DFT results

We ran r2SCAN on SrLa2Sn2 [P4/mbm] and found that its volume-normalized absorption cross section of a small nanosphere in water (400–700 nm) is 17 μm²/μm³ and its volume-normalized absorption cross section of a small nanosphere in water (700–1350 nm) is 4.4 μm²/μm³.